DFT results

BaAu2Sn [#166] was studied in r2SCAN, where its visible transmittance T_vis at a film thickness of 10 nm equals 47 %.
Within r2SCAN + SOC, V6MnRu [Amm2] is found to have a m_orb(Mn) for M ∥ b of 0.010 μB, a m_orb(Ru) for M ∥ b of 0.009 μB, a Mn orbital moment for magnetization along the a axis of 0.008 μB and a Ru orbital moment for magnetization along the a axis of 0.008 μB.
Within HSE06 + SOC, holes in Cu2HgSiSe4 [I-42m] is found to have a thermopower at 600 K for a doping level of 1e+18 cm⁻³ of 622 uV/K, a thermopower at 600 K for a doping level of 1e+19 cm⁻³ of 425 uV/K, a thermopower at 600 K for a doping level of 1e+20 cm⁻³ of 243 uV/K and a thermopower at 600 K for a doping level of 1e+21 cm⁻³ of 116 uV/K.
The 197Au Mössbauer effect in Tm2Au2In [#127] was studied in r2SCAN, where its quadrupolar splitting for Au equals 2.10 mm/s, its gold electric field gradient (V_zz) equals 17.7 ×10²¹ V/m² and its EFG asymmetry parameter η at the Au site equals 0.85.
Within r2SCAN+rVV10, Ba4Se3 [#166] is found to have a net spin moment of 0.0 Bohr magnetons per atom.
PaTcO5 [#15] was studied in r2SCAN, where its spin wave stiffness D equals 173 meV Å² and its exchange stiffness equals 1.4 pJ/m.
Within r2SCAN + SOC, MnRh6Cu [#123] is found to have a local orbital moment on Mn for spin quantisation along the c axis of 0.028 μB and a Mn orbital moment for magnetization along the a axis of 0.030 μB.
Within r2SCAN, Y3IrSi3 [#12] is found to have an iridium electric field gradient (V_zz) of 13.3 ×10²¹ V/m², an EFG asymmetry parameter η at the Ir site of 0.72, an Ir quadrupolar coupling constant C_Q (absolute value) of 263 MHz and a frequency of the uppermost Ir NQR line of 142 MHz.
Within r2SCAN, the ZnO (000-1)–Fe3Si interface is found to have an interfacial energy σ of 1.08 J/m².
Within r2SCAN, TbOs2Si2 [#139] is found to have an osmium electric field gradient (V_zz) of 17.9 ×10²¹ V/m², an EFG asymmetry parameter η at the Os site of 0.00, an Os quadrupolar coupling constant C_Q (absolute value) of 373 MHz and a frequency of the uppermost Os NQR line of 187 MHz.
I41md NbP(001) on Pca21 HfO2(100) was studied in r2SCAN+rVV10, where its interface dipole Δ equals 0.09 eV.
C12H16N2 [P21/c] was studied in r2SCAN+rVV10 shifted to the HSE06 gap, where its threshold energy for direct absorption of 10 per micrometer equals 8.28 eV.